| compound | space group | system | theory | remark | highest phonon wavenumber at q = 0 (without LO–TO splitting) [1/cm] |
|---|---|---|---|---|---|
| Ta5WCo6 | Immm | - | SevenNet-l3i5 (machine-learned potential) | without LO-TO splitting | 263 |
| Ti2Ta3Hf3 | Immm | - | SevenNet-0 (machine-learned potential) | without LO-TO splitting | 172 |
| C6H3I3 | P2_12_12_1 | - | HSE06+D3 | without LO-TO splitting | 3209 |
| InGaAl2O6 | Cm | - | r2SCAN meta-GGA | without LO-TO splitting | 843 |
| NaO2Cl | Cmcm | - | vdW-DF2 | without LO-TO splitting | 692 |
| Sc3Cu2Hg | P4/mmm | - | SG4 | without LO-TO splitting | 235 |
| Au5In | P2/m | - | GGA-PBEsol | without LO-TO splitting | 141 |
| C6H14N4O4Te2 | P-1 | at 1 GPa | r2SCAN+D3(BJ) | without LO-TO splitting | 3542 |